Relaxed structures from a DFT study of the reaction NH* → H* + N* on Al/Co-terminated CoAl(110) precovered with 6.6 AlCl per nm²

They can include metastable forms and reference structures, such as a clean host or a free molecule. Learned potentials proposed many of the starting structures, and made any amorphous part.

A slab (Al38Cl6Co32), relaxed in rev-vdW-DF2 with the first 32 atoms held:
76
Lattice="9.8332 0 0 -3.2777 9.2708 0 0 0 22.5" pbc="T T F"
Al 0 0 6
Co 2.458 0 6
Al 4.917 0 6
Co 7.375 0 6
Co -0.819 2.318 6
Al 1.639 2.318 6
Co 4.097 2.318 6
Al 6.555 2.318 6
Al -1.639 4.635 6
Co 0.819 4.635 6
Al 3.278 4.635 6
Co 5.736 4.635 6
Co -2.458 6.953 6
Al 0 6.953 6
Co 2.458 6.953 6
Al 4.917 6.953 6
Co 0.819 1.159 8.007
Al 3.278 1.159 8.007
Co 5.736 1.159 8.007
Al 8.194 1.159 8.007
Al 0 3.477 8.007
Co 2.458 3.477 8.007
Al 4.917 3.477 8.007
Co 7.375 3.477 8.007
Co -0.819 5.794 8.007
Al 1.639 5.794 8.007
Co 4.097 5.794 8.007
Al 6.555 5.794 8.007
Al -1.639 8.112 8.007
Co 0.819 8.112 8.007
Al 3.278 8.112 8.007
Co 5.736 8.112 8.007
Co 2.445 0.015 10.015
Al 4.924 0.01 10.005
Al 9.822 0.005 10.019
Al 1.645 2.313 10.025
Co 4.069 2.331 10.036
Al 6.544 2.306 10.006
Co 9.013 2.306 9.987
Al -1.635 4.641 9.985
Co 0.839 4.636 10.006
Al 3.289 4.626 10.048
Co 5.713 4.638 10.004
Co 2.48 6.943 10.029
Co -2.453 6.963 9.996
Al 0.004 6.954 10.001
Al 4.908 6.952 10.028
Co 4.117 9.249 10.025
Co 5.729 1.148 11.941
Al -0.028 3.486 11.925
Co 7.395 3.518 11.948
Al 6.585 5.784 11.927
Al 1.65 5.785 11.999
Al -1.632 8.118 11.996
Co 0.814 8.096 11.954
Al 3.311 1.099 12.122
Co 0.765 1.174 12.07
Al 8.123 1.225 12.081
Al 5.001 3.434 12.09
Co -0.801 5.801 12.076
Al 3.228 8.145 12.125
Co 5.756 8.094 12.085
Co 2.456 3.431 12.174
Co 4.114 5.8 12.176
Al 8.118 4.53 13.904
Al 0.134 7.085 13.872
Al 1.389 2.395 14.01
Al 3.296 4.593 14
Al 5.146 6.845 14.017
Al 6.533 9.268 13.966
Cl -0.304 3.476 15.412
Cl 6.705 5.592 15.421
Cl 1.538 0.727 15.626
Cl 5.009 8.494 15.651
Cl 0.425 7.051 15.97
Cl 3.294 4.389 16.127
